When Mo2Ag2CuAl3 in P4mm is calculated with HISS, the average DOS within approximately ±0.2 eV of the Fermi level is 0.264 states/eV per atom.

We ran PBEsol on ZrRuSi in Imm2 and found that its average DOS within approximately ±0.2 eV of the Fermi level is 0.935 states/eV per atom and its relative total energy (Pnma phase taken as zero) is 242.2 meV atom⁻¹.

We ran PBEsol+SOC on K2TaBr6 in Fm-3m (-1.2% uniaxial strain along [110]) and found that its average DOS within approximately ±0.2 eV of the Fermi level is 0.818 states/eV per atom.

When Ta3Ru in P4/mmm (biaxially strained by +1.5% in the (001) plane) is calculated with LDA, the average DOS within approximately ±0.2 eV of the Fermi level is 0.481 states/eV per atom and the avg. Fermi velocity vF is 5.152 10⁵ m/s.

We ran GAM on CaCuCl6 in R-3 (remark: doubtful: the average over energy may be far from the value at the Fermi level itself, and can even change the other way) and found that its average DOS within approximately ±0.2 eV of the Fermi level is 0.987 states/eV per atom.

We ran HSE06 on BaPbRhGe2 in I4mm and found that its average DOS within approximately ±0.2 eV of the Fermi level is 0.294 states/eV per atom, its GH is 37.10 GPa, its Young's modulus (Voigt–Reuss–Hill average) is 95.80 GPa, its elastic tensor component C11 is 139.6 GPa, its elastic tensor component C12 is 42.90 GPa and its elastic tensor component C13 is 48.46 GPa.

We ran r2SCAN on NbMnFe in Imma and found that its average DOS within approximately ±0.2 eV of the Fermi level is 1.206 states/eV per atom.

We ran HSE12 on Ba2AuNiSb2 in P-6m2 and found that its average DOS within approximately ±0.2 eV of the Fermi level is 0.212 states/eV per atom, its GH is 22.25 GPa, its Young's modulus (Voigt–Reuss–Hill average) is 58.51 GPa, its elastic tensor component C11 is 95.51 GPa, its elastic tensor component C12 is 64.27 GPa and its elastic tensor component C13 is 24.67 GPa.

When V2CO in P6_3/mmc (under +2.4% shear between [0001] and [1-100]) is calculated with HSE06, the average DOS within approximately ±0.2 eV of the Fermi level is 0.333 states/eV per atom, the E(ε) − E(0) is 1.499 meV atom⁻¹ and the tangential stress is 2.240 GPa.

When Ti2Ag3 in Cmcm is calculated with SCAN+rVV10, the average DOS within approximately ±0.2 eV of the Fermi level is 0.519 states/eV per atom, the electron spin polarization in an energy window around EF is 2.65 % and the maximum atom-resolved spin moment is 0.892 Bohr magnetons.

When CuSbAs2 in I-42d is calculated with v2-sregTM, the average DOS within approximately ±0.2 eV of the Fermi level is 0.113 states/eV per atom.

We ran r²SCAN+D3(BJ) on As2Te5 in C2/m (under biaxial strain of +2% in the (100) plane, other dimensions fixed) and found that its average DOS within approximately ±0.2 eV of the Fermi level is 0.115 states/eV per atom.

We ran HSE03 on RuIr3 in Pm-3m (lattice fixed to that of FeIr3) and found that its average DOS within approximately ±0.2 eV of the Fermi level is 0.693 states/eV per atom.

When MoSe2 in P21/m is calculated with rev-vdW-DF2 (remark: doubtful: the average over energy may be far from the value at the Fermi level itself, and can even change the other way), the average DOS within approximately ±0.2 eV of the Fermi level is 0.244 states/eV per atom.

We ran PBEsol on PdSn3Bi3 in I4mm and found that its average DOS within approximately ±0.2 eV of the Fermi level is 0.526 states/eV per atom.

When DyRbSe2 in R-3m is calculated with HSE06 (remark: doubtful: the run may have ended in a false, metastable or unconverged electronic or spin state), the average DOS within approximately ±0.2 eV of the Fermi level is 0.717 states/eV per atom and the electron spin polarization in an energy window around EF is -100 %.

When RhCo2Ni2Al5 in P4/mmm is calculated with optB88-vdW, the average DOS within approximately ±0.2 eV of the Fermi level is 0.510 states/eV per atom.

We ran LDA on BaTlO3 in Pm-3m and found that its average DOS within approximately ±0.2 eV of the Fermi level is 0.298 states/eV per atom, its GH is 57.02 GPa, its Young's modulus (Voigt–Reuss–Hill average) is 148.2 GPa, its elastic tensor component C11 is 229.5 GPa, its elastic tensor component C12 is 70.15 GPa and its elastic tensor component C44 is 45.46 GPa.

When ScPd6Sb in P4/mmm (biaxially strained by +1.2% in the (100) plane) is calculated with PBEsol, the average DOS within approximately ±0.2 eV of the Fermi level is 0.324 states/eV per atom, the E(ε) − E(0) is 4.113 meV atom⁻¹ and the average in-plane stress (tensile positive) is 3.526 GPa.

We ran r2SCAN on CoAgNi5 in R3m (lattice fixed to that of CoAgCu5) and found that its average DOS within approximately ±0.2 eV of the Fermi level is 0.969 states/eV per atom, its electron spin polarization in an energy window around EF is -70.01 % and its maximum atom-resolved spin moment is 2.043 Bohr magnetons.

We ran HSEsol on TiMoTaC3 in P3m1 (uniaxially strained by -1% along [0001]) and found that its average DOS within approximately ±0.2 eV of the Fermi level is 0.268 states/eV per atom.

When Hf2NiSi2 in C2/m (biaxially strained by -2.4% in the (001) plane) is calculated with HSE12s, the average DOS within approximately ±0.2 eV of the Fermi level is 0.390 states/eV per atom, the E(ε) − E(0) is 19.33 meV atom⁻¹ and the average in-plane stress (tensile positive) is -8.769 GPa.

We ran WC on TiCuAg3Al in Amm2 and found that its average DOS within approximately ±0.2 eV of the Fermi level is 0.369 states/eV per atom.

When CoNi4Cu3 in P2/m (biaxially strained by +1% in the (001) plane) is calculated with r2SCAN, the average DOS within approximately ±0.2 eV of the Fermi level is 0.856 states/eV per atom, the electron spin polarization in an energy window around EF is -60.27 % and the maximum atom-resolved spin moment is 2.010 Bohr magnetons.